Computed values

At the LDA level, AuSnSb$_2$ (I$\bar{4}$2d, tetragonal) shows a near-Fermi-level density of states (DOS, window half-width ≈ 0.4 eV) of 0.445 states/eV per atom. At the r²SCAN+D3(BJ) level, Sb substituting for Sn (site 2 of 2) in ZrTaSn2S8 (P2/m) (1 in 4) shows a near-Fermi-level density of states (DOS, window half-width ≈ 0.4 eV) of 0.312 states/eV per atom. According to optB88-vdW, neutral interstitial N (N$_\text{i}$) in Ba$_2$MgAu$_4$Si$_3$ (P$\bar{4}$m2, tetragonal) (supercell size: 40 atoms) has a near-Fermi-level density of states (DOS, window half-width ≈ 0.4 eV) of 0.393 states/eV per atom. At the r2SCAN level, a Ti-on-Eu substitution (Ti$_\text{Eu}$) in EuLaI$_4$ (C2/c, monoclinic) (1/4 substitution) (remark: doubtful) shows a near-Fermi-level density of states (DOS, window half-width ≈ 0.4 eV) of 0.220 states/eV per atom. At the PBEsol level, a Pb-on-In substitution (Pb$_\text{In}$) (12-fold site) in LaFeIn$_5$ (P4/mmm, tetragonal) (1/20 substitution) (remark: not the ground state) shows a near-Fermi-level density of states (DOS, window half-width ≈ 0.4 eV) of 0.712 states/eV per atom, a spin polarization around the Fermi energy of -35.26 %, a net spin magnetisation per cell of 3.867 μ_B and a largest on-site spin moment of 1.311 μ_B. According to LDA, W$_2$Mo$_4$RuIr (Pmmm, orthorhombic) has a near-Fermi-level density of states (DOS, window half-width ≈ 0.4 eV) of 1.030 states/eV per atom. At the LDA level, Zr$_5$GaSn$_3$ (P6$_3$/mcm, hexagonal) shows a near-Fermi-level density of states (DOS, window half-width ≈ 0.4 eV) of 0.650 states/eV per atom. At the MS0 level, a neutral C vacancy defect (Vac$_\text{C}$) (site 4 of 4) in Sn$_2$Si$_5$C$_4$Ge$_3$ (P1, triclinic) (supercell size: 28 atoms) shows a near-Fermi-level density of states (DOS, window half-width ≈ 0.4 eV) of 0.178 states/eV per atom. At the HSE06 level, a neutral Ge vacancy in Ag3GeS4 (I-42m) (32-atom cell) shows a near-Fermi-level density of states (DOS, window half-width ≈ 0.4 eV) of 0.537 states/eV per atom. According to MS-B86bl, a neutral Hf antisite on the Fe site (Hf$_\text{Fe}$) in Hf$_3$Fe$_2$In (P4/mmm, tetragonal) (supercell size: 24 atoms) has a near-Fermi-level density of states (DOS, window half-width ≈ 0.4 eV) of 0.674 states/eV per atom. According to PBEsol, As substituting for Ni in L10 NiPt (P4/mmm) (12.5% As) has a near-Fermi-level density of states (DOS, window half-width ≈ 0.4 eV) of 1.416 states/eV per atom, a spin polarization around the Fermi energy of -35.01 %, a net spin magnetisation per cell of 5.84 μ_B and a largest on-site spin moment of 0.670 μ_B. At the HSE06 level, a Pt-on-Co substitution (Pt$_\text{Co}$) (next to 6 Fe and 2 Mn) in MnFe$_5$Co$_6$ (C2/m, monoclinic) (1/12 substitution) shows a near-Fermi-level density of states (DOS, window half-width ≈ 0.4 eV) of 0.140 states/eV per atom, a spin polarization around the Fermi energy of 70.48 %, a net spin magnetisation per cell of 58.91 μ_B and a largest on-site spin moment of 3.719 μ_B. At the PBEsol level, a Ni-on-Rh substitution (Ni$_\text{Rh}$) in ScRh$_2$CoB (P4/mmm, tetragonal) (1/12 substitution) shows a near-Fermi-level density of states (DOS, window half-width ≈ 0.4 eV) of 0.540 states/eV per atom, a spin polarization around the Fermi energy of -40.38 %, a net spin magnetisation per cell of 4.78 μ_B and a largest on-site spin moment of 0.739 μ_B. At the HSE06 level, Hf$_2$PSe (R3m, rhombohedral) shows a near-Fermi-level density of states (DOS, window half-width ≈ 0.4 eV) of 0.478 states/eV per atom. At the r²SCAN+SOC level, a Sn-on-Ge substitution (Sn$_\text{Ge}$) (next to 3 Hf and 6 Ru) in HfRuGe (Cc, monoclinic) (1/12 substitution) shows a near-Fermi-level density of states (DOS, window half-width ≈ 0.4 eV) of 0.351 states/eV per atom. According to PBEsol, a neutral La vacancy defect (Vac$_\text{La}$) (next to 8 Ge and 8 Pd) in La$_2$Pd$_4$Ge$_3$As (P4mm, tetragonal) (supercell size: 30 atoms) has a near-Fermi-level density of states (DOS, window half-width ≈ 0.4 eV) of 0.554 states/eV per atom. According to r2SCAN, a Zr-on-Ni substitution (Zr$_\text{Ni}$) (8-fold site) in Ti$_3$Ni$_4$ (R$\bar{3}$, rhombohedral) (x_Zr = 6.25%) has a near-Fermi-level density of states (DOS, window half-width ≈ 0.4 eV) of 0.867 states/eV per atom. At the PBEsol level, a Sn-on-Ge substitution (Sn$_\text{Ge}$) in Sr$_2$Cu$_3$Ga$_4$Ge (P$\bar{4}$m2, tetragonal) (1/4 substitution) shows a near-Fermi-level density of states (DOS, window half-width ≈ 0.4 eV) of 0.392 states/eV per atom. At the r2SCAN level, Zn substituting for Ga in Sr5Ga2Bi (Fmmm) (1 in 8) (remark: doubtful: the average over energy may be far from the value at the Fermi level itself, and can even change the other way) shows a near-Fermi-level density of states (DOS, window half-width ≈ 0.4 eV) of 0.796 states/eV per atom. At the optPBE-vdW level, Ta$_6$FeRu (C2/m, monoclinic) shows a near-Fermi-level density of states (DOS, window half-width ≈ 0.4 eV) of 0.761 states/eV per atom. At the r²SCAN+rVV10 level, a Sr-on-Ba substitution (Sr$_\text{Ba}$) (site 2 of 2) in Ba$_3$FeSn$_2$O$_9$ (P$\bar{3}$m1, trigonal) (1/9 substitution) shows a near-Fermi-level density of states (DOS, window half-width ≈ 0.4 eV) of 0.100 states/eV per atom, a spin polarization around the Fermi energy of 92.44 %, a net spin magnetisation per cell of 12 μ_B and a largest on-site spin moment of 3.450 μ_B. At the GAM level, Sc$_5$PAs$_4$ (Immm, orthorhombic) shows a near-Fermi-level density of states (DOS, window half-width ≈ 0.4 eV) of 0.171 states/eV per atom. At the rev-vdW-DF2 level, an Ag-on-In substitution (Ag$_\text{In}$) in Ta$_3$In (Pm$\bar{3}$n, cubic) (1/8 substitution) shows a near-Fermi-level density of states (DOS, window half-width ≈ 0.4 eV) of 1.209 states/eV per atom. According to r2SCAN, MoMn$_2$Ga (P4/mmm, tetragonal) (remark: doubtful) has a near-Fermi-level density of states (DOS, window half-width ≈ 0.4 eV) of 0.737 states/eV per atom, a spin polarization around the Fermi energy of 40.79 % and a largest on-site spin moment of 2.913 μ_B.